Calculated properties

At the r²SCAN+rVV10 level, a surface W atom (bonded to 10 W, and to O of the adsorbate; 0.1 Å above the adsorbate-free surface's top heavy atom; one of 2 alike) beside intact adsorbed hexafluoroacetylacetone (enol) on W(110) (clean surface) (coverage = 0.88/nm2) shows a shortest bond length W-W of 2.70 Å, a longest bond length W-W of 3.20 Å and a bond length W-O (to the adsorbate) of 2.20 Å.